First-principles data

At the DD-r2SCAN level, Si on C's site next to interstitial H in C [Fd-3m] (net spin 1 μB at charge 0 and 0 μB at charge -1, in a metastable form at charge -1) (remark: the pair isn't bound at some charges) shows a ΔQ in the one-dimensional configuration coordinate diagram (0/-1) of 0.36 amu^½ Å and a largest atom displacement on changing charge state, 0/-1 of 0.04 Å.
According to hybrid DFT (HSE06), interstitial Ag in HfSiO4 [I41/amd] (with the pure elements as reservoirs) (remark: a lower state may be missing; not checked against measurements) has a formation energy ΔEf with the Fermi level at the center of the bandgap of 5.69 eV, a stable charge state q at midgap EF of 1 e, a ΔEf(q = +3) with the Fermi energy at the VBM of 0.63 eV, a ΔEf(q = +2) with the Fermi energy at the VBM of 0.81 eV, a ΔEf(q = +1) with the Fermi energy at the VBM of 2.07 eV and a ΔEf(q = -1) with the Fermi energy at the VBM of 12.96 eV.